Simulation summary

Within SG4, a (11-20)-oriented CdK₂Rb₂P₂ surface [R-3m] (t_film = 14.5 Å) is found to have an electron affinity χ of 2.1 eV.